First-principles data

Ga2Hf5Sb (I4/mcm) by r2SCAN -> ratio of absorption cross-section to particle volume for a small sphere suspended in water at wavelengths of 400 to 700 nm 15 μm²/μm³, ratio of absorption cross-section to particle volume for a small sphere suspended in water at wavelengths of 700 to 1350 nm 7.3 μm²/μm³
BaZn6Ge2 (P4/mmm) by r2SCAN -> ratio of absorption cross-section to particle volume for a small sphere suspended in water at wavelengths of 400 to 700 nm 8.3 μm²/μm³, ratio of absorption cross-section to particle volume for a small sphere suspended in water at wavelengths of 700 to 1350 nm 4.7 μm²/μm³
CuPd2Sr6 (C2/m) by r2SCAN+rVV10 -> ratio of absorption cross-section to particle volume for a small sphere suspended in water at wavelengths of 400 to 700 nm 46 μm²/μm³, ratio of absorption cross-section to particle volume for a small sphere suspended in water at wavelengths of 700 to 1350 nm 7.3 μm²/μm³
SnZn4Au2 (P42/mnm) by r2SCAN -> ratio of absorption cross-section to particle volume for a small sphere suspended in water at wavelengths of 400 to 700 nm 10 μm²/μm³, ratio of absorption cross-section to particle volume for a small sphere suspended in water at wavelengths of 700 to 1350 nm 2.2 μm²/μm³
PdNiLaAs2 (P4/nmm) by r2SCAN -> ratio of absorption cross-section to particle volume for a small sphere suspended in water at wavelengths of 400 to 700 nm 16 μm²/μm³, ratio of absorption cross-section to particle volume for a small sphere suspended in water at wavelengths of 700 to 1350 nm 7.6 μm²/μm³
Ir3MgLa2As4 (P-4m2) by r2SCAN -> ratio of absorption cross-section to particle volume for a small sphere suspended in water at wavelengths of 400 to 700 nm 15 μm²/μm³, ratio of absorption cross-section to particle volume for a small sphere suspended in water at wavelengths of 700 to 1350 nm 8.6 μm²/μm³
YAuSi (P63/mmc) by r2SCAN -> ratio of absorption cross-section to particle volume for a small sphere suspended in water at wavelengths of 400 to 700 nm 22 μm²/μm³, ratio of absorption cross-section to particle volume for a small sphere suspended in water at wavelengths of 700 to 1350 nm 6.3 μm²/μm³
Ru2SmSi2 (I4/mmm) by r2SCAN -> ratio of absorption cross-section to particle volume for a small sphere suspended in water at wavelengths of 400 to 700 nm 18 μm²/μm³, ratio of absorption cross-section to particle volume for a small sphere suspended in water at wavelengths of 700 to 1350 nm 8.4 μm²/μm³